Crystal	Symmetry	Case	Method	Remark	Result
AlCpI2 adsorbed on Al/Ni-terminated NiAl(110)	-	-	rev-vdW-DF2	this method missed its lab check on binding energies; some starts fell apart, so it may be short-lived	harmonic Gibbs free energy of adsorption at 10 Pa and 200 °C -0.59 eV; harmonic Gibbs free energy of adsorption at 10 Pa and 300 °C -0.32 eV; harmonic Gibbs free energy of adsorption at 10 Pa and 400 °C -0.05 eV
the gas-phase dissociative electron attachment e⁻ + [AlMe2Cl]2 → AlMe2Cl⁻ + AlMe2Cl	-	-	ωB97M-V//ωB97X-D3(BJ)	not checked against measurements	thermodynamic threshold energy at 0 K 1.10 eV
dissociation of adsorbed Si2H6 into 2 adsorbed SiH3 on Si-terminated PtSi(011) (lattice parameters b < a < c)	-	-	rev-vdW-DF2	not checked against measurements	energy of reaction with all species adsorbed separately -1.56 eV
HfF4(100) facet	-	reaction Hf* + F* + SiI4(g) → HfI* + SiFI3(g) at a top Hf atom (originally bonded to 6 F), periodic surface cell, 1.52 nm² in area	ωB97M-V//r²SCAN+rVV10	not checked against measurements	reaction energy ΔE for taking up the ligand -0.19 eV
In2O3 (amorphous)	-	O atom (bonded to 3 In at 2.04 to 2.07 Å), melt-quench model no. 3, without defects	r²SCAN	such values missed their lab check; a learned potential made the glass	C_Q(¹⁷O) 4.53 MHz; ηQ 0.55
bare Ru(0001)	-	surface Ru atom (bonded to 9 Ru, and to 2 C and Ru of the adsorbate; level with the adsorbate-free surface's top heavy atom) beside reacted tricarbonyl(1,3-cyclohexadiene)ruthenium (split into C8H8O2Ru (on Ru) and CO (on Ru)), coverage 0.99 per nm²	r²SCAN ΔSCF on r²SCAN+rVV10 geometries	its lab check passed, but had no case like this; other products may be lower	ruthenium 3d5/2 electron binding energy below the Fermi level after calibration against a single experimental peak 279.81 eV; ruthenium 3d5/2 core-electron binding energy shift (ΔCEBE) from the same level in the substrate -0.18 eV; initial-state Ru 3d5/2 chemical shift referenced to the substrate signal -0.21 eV; screening component of the substrate-referenced ruthenium 3d5/2 binding-energy shift 0.03 eV
diamond cubic Si	Fd-3m	Nb on Si's site, charge +1, Nb relaxed off the site, no free-carrier scattering, 1e20 defects/cm³	PBEsol (partly with r²SCAN force constants) + T-matrix and Boltzmann transport	the same calculation in r2SCAN missed its lab check on dopants that give free carriers; from a small supercell, whose images affect the defect strongly	LTC at 300 K with the defect modelled solely by its mass difference ΔM 75.1 W/(m·K); κ_lat at 300 K with the defect modeled as a pure force-constant perturbation 70.2 W/(m·K)
amorphous In-Ga oxide (In:Ga = 1:2)	-	In atom (with a share of the trapped electrons; neighbours O at 2.21, 2.32 and 2.37 Å; H at 2.26 Å; nearest metal Ga at 3.14 Å; 2.02 Å from the defect) at an O vacancy holding one H (charge -1; as H on metal; the missing O was bonded to 1 In and 3 Ga; nearest metals In at 2.0 Å, Ga at 2.1 Å, Ga at 2.2 Å, Ga at 2.4 Å and Ga at 3.2 Å)	r²SCAN	a learned potential made the glass; metals trap two of the electrons, and in HSE06 such forms are almost never as stable as charge +1	change in s-orbital occupation in the atomic sphere relative to the same atom in the defect-free structure 0.32
Si40O40N18C10H14 model of amorphous SiOCN with 11 at.% hydrogen	-	reaction Si-O + NH3 → Si-NH2 + H-O of one molecule with one Si-O bond, at one 1.68 Å bond picked for a low transition state, with the attacked Si bonded to 2 O, 1 N and 1 C, and the leaving O to 2 Si at an angle of 153° to the bond, at the transition state	r²SCAN+rVV10	the glass is a bond-switching model; the highest of 2 saddles	wavenumber of the imaginary mode with the remaining glass immobilised 86 cm^-1; distance between the attacked Si and the leaving O 2.41 Å; internuclear distance r between the attacked silicon and the nitrogen of the attacking molecule 1.88 Å; separation of the migrating hydrogen from the molecule-derived nitrogen 1.03 Å; O(leaving)–H(transferred) distance 2.38 Å
third intermediate in the aqueous cleavage of the Hf-N bond of Hf(NH2)3-NHHf(NH2)3 (a cluster model of a nitrogen-rich nitride of Hf) by H3PO4	-	3 further explicit waters, etchant at 1 mol/L, a path on which the metal first binds the new group; at this point: with the bond whole and a new group other than water on the metal	B3LYP-D4/C-PCM	-	Hf–N distance to the leaving group 2.273 Å
the gas-phase reaction GaMe3 + HF → GaMe2F + CH4	-	-	r²SCAN-D4//PBE0-D3(BJ)	-	enthalpy of reaction at 298 K -131.9 kJ mol⁻¹
gaseous GaO	-	name: gallium monoxide	binary-encounter-Bethe (BEB) theory on Hartree-Fock orbitals with an ωB97M-V threshold	not checked against measurements	total ionisation cross section σ_ion for 100 eV electrons 4.09 Å²; total ionisation cross section σ_ion for 200 eV electrons 3.53 Å²; total ionisation cross section σ_ion for 500 eV electrons 2.34 Å²; total ionisation cross section σ_ion for 1000 eV electrons 1.53 Å²
bulk InF3	R-3c	etch reaction InF3(s) + 2 HI(g) → InFI2(g) + 2 HF(g)	ωB97M-V//r²SCAN+rVV10	only r2SCAN+rVV10 has a lab check's verdict	overall reaction energy per removed atom 1.49 eV
wurtzite beryllium monoxide	-	indium substituting for beryllium	r²SCAN with HSE06 band edges	the host's gap may be too narrow; this method missed its lab check	(1+/0) charge transition level above the VBM 6.45 eV; (1+/0) charge transition level below the CBM 3.11 eV; (0/1-) charge transition level above the VBM 6.80 eV; (0/1-) charge transition level below the CBM 2.77 eV
InGaZnO4 (amorphous, 6.9 surface OH per nm²)	-	Cl atom (bonded to Ga of the surface; accepting 2 H bonds from O) of reacted SiCl4 (split into Cl3Si (on O) and Cl (on Ga)), at a coverage of 0.86/nm²	r²SCAN ΔSCF on r²SCAN+rVV10 geometries	not checked against measurements; one small patch, and a learned potential made the glass; the surface is metastable, as it has a lower form; other products may be lower	ΔEB(Cl 2p3/2) relative to Si-bonded Cl in SiCl4 gas -3.67 eV; initial-state Cl 2p3/2 chemical shift referenced to Si-bonded Cl in the free SiCl4 molecule -2.13 eV; core-hole screening part of the Cl 2p3/2 CLS relative to Cl bonded to Si in an isolated SiCl4 molecule -1.54 eV
Ti:ZrO2 in the antipolar Pbca phase, 6.25 cation% Ti	-	-3% biaxial strain relative to the polar phase's (111) plane, lowest-energy orientation for this phase, one Zr30Ti2O64 SQS cell	r²SCAN+rVV10	-	cell volume normalised by the number of cation sites 32.27 Å3; average in-plane normal stress, (σ1 + σ2)/2, tension positive -11.8 GPa
4H-carborundum	-	barium substituting for silicon, 4H, Si(k) site, q = -2	GGA-PBEsol	from a small supercell, whose images affect the defect strongly	Ba-C bond length (3 nearest C atoms) 2.38 Å; radial force constant kr between Ba and each of its 3 nearest C neighbours 9.5 eV/Å²; distance between Ba and its 4th closest C neighbour 2.46 Å; bond-stretching force constant k between Ba and its 4th closest C atom 8.0 eV/Å²
bare W(110)	-	reaction [C3H9O3Si]* + Hf(NMe2)4 → NMe2* + [C3H9O3Si]Hf(NMe2)3* (Hf(NMe2)4 = tetrakis(dimethylamido)hafnium) at a full inhibitor layer of trimethoxy(phenyl)silane (bound by SiPh(OMe)3 → SiC9H13O3* + ½ H2; 1.3 per nm²), 1.48 nm² cell, gas at 10 Pa	transition-state theory on optB88-vdW//r²SCAN+rVV10	not checked against measurements; from a constrained structure, not a true saddle; the product can fall back, so it assumes a further step that takes 1 s; with estimated vibrations	log10 of the site-normalised net rate (s⁻¹) at 150 °C, parallel reactions not considered -8.0; log10 of the site-normalised net rate (s⁻¹) at 250 °C, parallel reactions not considered -7.7; log10 of the site-normalised net rate (s⁻¹) at 350 °C, parallel reactions not considered -7.9
interstitial O at the Σ5 (310)[001] symmetric tilt grain boundary in fluorite NiSi2	-	area per solute atom of 0.92 nm²	r²SCAN	not checked against measurements; the fracture surfaces are metastable; the cut leaves faces that lie above the crystal's plain ones	Rice-Wang ΔW_sep per solute, most favorable free-surface site on either side of the fracture (< 0 embrittling) -1.17 eV; work of separation with solute minus that without, per area (solute at the most stable site of either fracture surface) -0.20 J m⁻²; surface segregation energy from an interstitial site in bulk NiSi2, solute at its most stable site on either fracture surface (negative if bound) -2.90 eV
gaseous GeCl(OMe)	-	name: chloro(methoxo)germanium	binary-encounter-Bethe (BEB) theory on Hartree-Fock orbitals with an ωB97M-V threshold	not checked against measurements	kiz (Maxwellian, Te = 2 eV) 2.1e-16 m³/s; kiz (Maxwellian, Te = 3 eV) 1.9e-15 m³/s; kiz (Maxwellian, Te = 5 eV) 1.3e-14 m³/s; kiz (Maxwellian, Te = 10 eV) 7.1e-14 m³/s
BN	F-43m	intrinsic stacking fault on (111), with 2×10²⁰ free electrons per cm³	r²SCAN	-	excess volume per unit fault area, ΔV/A 0.037 Å
isolated slab with 8 metal-atom layers built from bulk P21/c HfO2 in the (011) orientation	-	adsorbate density 1 HCl/37 Å² on each face	one-shot HSE06 on r²SCAN+rVV10 orbitals and geometries	not checked against measurements	surface energy per unit area (mean of both faces, relative to the crystal and free HCl at 0 K) 0.4 J m⁻²; energy measured from the monoclinic (P21/c) bulk and a reservoir of free HCl at 0 K 126.8 meV per cation; average adsorption energy E_ads per HCl molecule, referenced to the clean slab (negative if favourable) -2.741 eV
ligand-loss step Al(N(CH3)2)Cl_ads → AlCl_ads + N(CH3)2_ads on the Al/Rh-terminated RhAl(110) slab	-	-	harmonic transition-state theory on r²SCAN+rVV10//rev-vdW-DF2	the same calculation in rev-vdW-DF2 missed its lab check on barriers	log10 k_fwd (s⁻¹) at 200 °C 6.0; log10 k_fwd (s⁻¹) at 300 °C 7.1; log10 k_fwd (s⁻¹) at 400 °C 7.9; lg(k_rev/s⁻¹) at 300 °C, site-normalised, unit coverages 10.5
adlayer of Cp on Si/Ti-terminated C54-TiSi2(131) (axes a < b < c)	-	slab area 1.11 × 10⁻¹⁴ cm² per cell	optB88-vdW//rev-vdW-DF2	not checked against measurements; a forced packing, past saturation	average formation energy per adsorbate at a coverage of 4.5 nm⁻², relative to gas-phase CH4 and H2 5.29 eV; average formation energy per adsorbate at a coverage of 5.4 nm⁻², relative to gas-phase CH4 and H2 5.72 eV